{"formula": "Mg2Al2S3Te2", "sg": "P-3m1", "case": "at 3 GPa", "xc": "DD-RSH-CAM+SOC", "calculated direct band gap [eV]": 4.009}
{"formula": "AlO6Sr2Ti", "sg": "Fm-3m", "xc": "PBEsol", "average DOS within approximately ±0.2 eV of the Fermi level [states/eV per atom]": 0.444, "Hill-averaged shear modulus G_H [GPa]": 104.4, "Young's modulus (Voigt–Reuss–Hill average) [GPa]": 260.9, "C11 [GPa]": 307.9, "C12 [GPa]": 105.8, "C44 [GPa]": 106.7}
{"formula": "Al2AsCuS2", "sg": "I-4m2", "case": "using the CuGa2AsS2 cell parameters", "xc": "r²SCAN", "remark": "without LO-TO splitting", "top zone-centre optical mode [cm^-1]": 454}
{"formula": "Ni3Sn-type InNi3", "case": "uniaxial strain ∥ [1-100]: -2.4%", "xc": "HLE17", "net spin moment [Bohr magnetons per atom]": 0.0}
{"formula": "TiIrRhGa", "sg": "F-43m", "xc": "LDA", "calculated energy gap [eV]": 0.0}
{"formula": "A15 Nb3Sn", "case": "under uniaxial strain of +2% in the [111] direction, other dimensions fixed", "xc": "v2-sregTM", "average DOS within approximately ±0.2 eV of the Fermi level [states/eV per atom]": 1.437}
{"formula": "Cu2Ge4TaTi", "sg": "P4mm", "xc": "PBEsol", "formation enthalpy [eV/atom]": -0.3}
{"formula": "La3OY", "sg": "Pm-3m", "xc": "HSE06", "mean atomic volume [Å^3/atom]": 28}